When an In atom (bonded to 5 O; 3.93 Å from the defect) at an O vacancy (charge 0; the missing O was bonded to 3 In and 1 Ga; nearest metals Ga at 1.6 Å, In at 2.0 Å, In at 2.6 Å, In at 2.6 Å and In at 3.6 Å) in a-In–Ga–Zn–O with cation ratio In:Ga:Zn = 3:2:1 is calculated with HSE06 on r2SCAN geometries (remark: such values missed their lab check, which had only other elements; a learned potential made the glass), the quadrupole coupling constant C_Q of ¹¹⁵In is -291 MHz.
When an In atom (bonded to 5 O; 3.36 Å from the defect) at an O vacancy (charge +2; the missing O was bonded to 2 Ga and 2 Zn; nearest metals Ga at 1.7 Å, Zn at 2.1 Å, Ga at 2.5 Å, Zn at 2.7 Å and Ga at 3.1 Å) in amorphous InGaZnO$_4$ with a low mass density of 4.75 g cm⁻³ is calculated with LAK on r2SCAN geometries (remark: such values missed their lab check, which had only other elements; a learned potential made the glass; includes a lasting rearrangement of the glass), the quadrupole coupling constant C_Q of ¹¹⁵In is -411 MHz.
When an In atom (bonded to 5 O; 2.92 Å from the defect) at interstitial H (charge -1; as a hydroxyl; nearest metals In at 2.3 Å, In at 2.4 Å, In at 2.7 Å, In at 2.9 Å and In at 2.9 Å) in non-crystalline In-Ga oxide of metal composition In:Ga = 3:1 is calculated with r2SCAN (remark: such values missed their lab check, which had only other elements; a learned potential made the glass; metals trap two of the electrons, and in HSE06 such forms are almost never as stable as charge +1), the quadrupole coupling constant C_Q of ¹¹⁵In is 201 MHz and the quadrupole asymmetry parameter η is 0.75.
When an In atom (bonded to 5 O; 3.41 Å from the defect) at an O vacancy (charge 0; the missing O was bonded to 1 In and 2 Zn; nearest metals Zn at 1.8 Å, In at 1.8 Å, Zn at 1.8 Å, In at 3.4 Å and In at 3.4 Å) in a-In–Ga–Zn–O with cation ratio In:Ga:Zn = 1:3:2 is calculated with HSE06 on r2SCAN geometries (remark: such values missed their lab check, which had only other elements; a learned potential made the glass), the quadrupole coupling constant C_Q of ¹¹⁵In is 279 MHz.
When an In atom (bonded to 5 O; 2.45 Å from the defect) at an O vacancy (charge 0; the missing O was bonded to 4 In; nearest metals In at 1.8 Å, In at 2.0 Å, In at 2.4 Å, In at 2.7 Å and In at 3.6 Å) in a-In–Ga–Zn–O with cation ratio In:Ga:Zn = 4:1:1 is calculated with LAK on r2SCAN geometries (remark: such values missed their lab check, which had only other elements; a learned potential made the glass; it may ionize in a larger cell; the sign means little, as η is near 1), the quadrupole coupling constant C_Q of ¹¹⁵In is -245 MHz.
When an In atom (with a share of the trapped electrons; neighbours O at 2.14, 2.15, 2.18 and 2.39 Å; nearest metal In at 2.98 Å; 2.41 Å from the defect) at interstitial H (charge -1; as a hydroxyl; nearest metals In at 2.4 Å, In at 2.5 Å, Zn at 2.6 Å, In at 2.7 Å and In at 2.8 Å) in amorphous In-Zn oxide (In:Zn = 2:1) is calculated with LAK on r2SCAN geometries (remark: such values missed their lab check, which had only other elements; a learned potential made the glass; it may ionize in a larger cell; metals trap two of the electrons, and in HSE06 such forms are almost never as stable as charge +1; includes a lasting rearrangement of the glass; the sign means little, as η is near 1), the quadrupole coupling constant C_Q of ¹¹⁵In is -181 MHz and the quadrupole asymmetry parameter η is 0.97.
We ran r2SCAN with semicore states on an In atom (bonded to 6 O at 2.08 to 2.39 Å) in amorphous In2O3 (defect-free, quenched sample 5) (remark: such values missed their lab check, which had only other elements; a learned potential made the glass) and found that its quadrupole coupling constant C_Q of ¹¹⁵In is 121 MHz.
We ran r2SCAN with semicore states on an In atom (bonded to 6 O at 2.04 to 2.61 Å) in amorphous In-Ga-Zn oxide (In:Ga:Zn = 1:4:1) (defect-free, quenched sample 6) (remark: such values missed their lab check, which had only other elements; a learned potential made the glass) and found that its quadrupole coupling constant C_Q of ¹¹⁵In is 265 MHz.